{"formula": "the gas-phase protolysis GeH4 + PH3 → GeH3PH2 + H2", "xc": "ωB97X-D3(BJ)", "distance between the newly bonded Ge and P atoms in the first product [Å]": 2.31, "Mayer bond index for the Ge-P bond formed in the first product": 1.02, "charge on Ge in the first product from Hirshfeld population analysis [e]": 0.22, "length of the hydrogen–hydrogen bond formed in the second reaction product [Å]": 0.76, "bond order (Mayer) of the H-H bond created in the second product": 1.00}